{"compound": "β-Si3N4", "system": "Ti_Si-V_N associate, charge -2, spin 1/2, on the N site with 3 Si at a mean 1.74 Å, about Cs symmetry, nucleus: N with 2 Si at 1.67 Å and 1 Ti at 2.01 Å, 2.01 Å from the atom with the most spin, mean of 2 alike", "method": "HSE06", "net p spin on the atom (in its PAW sphere) [electrons]": -0.005}
{"compound": "ordered Hf0.5Zr0.5O2", "space_group": "Pc", "system": "point defect La_Zr, polar orthorhombic phase, Hf and Zr in alternate (001) planes, charge +1, spin 1, about C1 symmetry, nucleus: O with 1 O at 2.08 Å, 1 Hf at 2.09 Å, 1 Zr at 2.13 Å and 1 La at 2.31 Å, 5.24 Å from the atom with the most spin", "method": "HSE06", "remark": "a lower, rearranged state exists; the defect's images may have set the spin's place", "net p spin on the atom (in its PAW sphere) [electrons]": 0.464}
{"compound": "ferroelectric orthorhombic HfO2", "system": "point defect O_i, charge +1, spin 1/2, about C1 symmetry, nucleus: O with 3 Hf at 2.06 to 2.15 Å, 2.55 Å from the atom with the most spin", "method": "HSE06", "remark": "this charge is never the stable one; the electron may be partly the host's own", "net p spin on the atom (in its PAW sphere) [electrons]": 0.032}
{"compound": "β-Ga2O3", "space_group": "C2/m", "system": "point defect N_O, charge +2, spin 1/2, on the O site with 3 Ga at a mean 1.91 Å, about C1 symmetry, nucleus: O with 1 N at 1.35 Å and 1 Ga at 1.96 Å, 1.35 Å from the atom with the most spin", "method": "HSE06", "net p spin on the atom (in its PAW sphere) [electrons]": 0.193}
{"compound": "α-quartz SiO2", "system": "Ge_Si-Ge_Si associate, charge -1, spin 1/2, about C1 symmetry, nucleus: O with 1 Si at 1.59 Å and 1 Ge at 1.85 Å, 1.85 Å from the atom with the most spin", "method": "HSE06", "remark": "this charge is never the stable one", "net p spin on the atom (in its PAW sphere) [electrons]": 0.120}
{"compound": "monoclinic ZrO2", "system": "point defect Ge_Zr, charge +1, spin 1/2, about C1 symmetry, nucleus: O with 1 Ge at 1.92 Å and 3 Zr at 2.26 to 2.79 Å, 2.47 Å from the atom with the most spin", "method": "HSE06", "net p spin on the atom (in its PAW sphere) [electrons]": 0.087}
{"compound": "alpha-Al2O3", "space_group": "R-3c", "system": "vacancy of Al, charge +1, spin 1, about C1 symmetry, nucleus: O with 3 Al at 1.87 to 1.93 Å, with the most spin, mean of 2 alike", "method": "HSE06", "remark": "the state is in doubt", "net p spin on the atom (in its PAW sphere) [electrons]": 0.645}
{"compound": "InGaZnO4", "space_group": "P2/m", "system": "Zn_Ga-Zn_Ga associate, Ga and Zn ordered in rows, charge -1, spin 1/2, about Cs symmetry, nucleus: O with 1 Zn at 1.98 Å and 3 In at 2.17 Å, 2.87 Å from the atom with the most spin", "method": "HSE06", "net p spin on the atom (in its PAW sphere) [electrons]": 0.030}